Computed values

Compound  Space group  System  Method  Remark  Result
trigonal YScCu2O4  P-3m1  -3.6% biaxial strain in (0001), no Poisson relaxation  r2SCAN  -  computed smallest direct gap 2.728 eV
Cs2TiF2Br2Cl2  Fmmm  -  TM  -  computed smallest direct gap 2.083 eV
monoclinic C7H4Cl2O  P2_1  (001) in-plane biaxial strain of +1.5%  HSE06+D3  -  computed smallest direct gap 3.878 eV; energy relative to the unstrained cell 0.019 meV/atom; mean in-plane stress, positive in tension 0.236 GPa
tetragonal Sr2Cu2ZnO2S2  I4/mmm  -  r²SCAN0  -  computed smallest direct gap 3.419 eV
double perovskite Cs2AgAsCl6  Fm-3m  -  HSE06  -  computed smallest direct gap 3.212 eV
tetragonal PbSiP2  I-42d  -  r2SCAN  doubtful: the gap is so narrow that the bands may be crossed or inverted  computed smallest direct gap 0.512 eV
trigonal Zr3Pt2NiGe3  P3m1  (11-20) in-plane biaxial strain of -1%  DSH+SOC  -  computed smallest direct gap 1.583 eV
monoclinic Hf3Ti2S5Se5  Cm  (010) in-plane biaxial strain of -2%  HISS  -  computed smallest direct gap 0.973 eV